First-principles data

MEAM (force field) predicts that PdNi2 (Immm) (-2% biaxial strain in the (010) plane) has a volume of 12.3 A^3/atom. DFT (PBEsol) gives tetragonal ordered In0.625Sc0.375N (P-4) an average electron effective mass of 0.31 m_0. revPBE gives tetragonal ordered Hf0.2Zr0.8N (I4/m) ((100) plane strained biaxially by +2.4%) a volume of 12.7 A^3/atom. DFT (PBE) predicts that GaAlP2 (P3m1) (+1% uniaxial strain along [0001]) has a hole conductivity effective mass (directional harmonic mean) of 0.306 m_0, a strain-induced change in total energy of 1.026 meV/atom and a uniaxial stress (+ tensile, − compressive) of 1.571 GPa.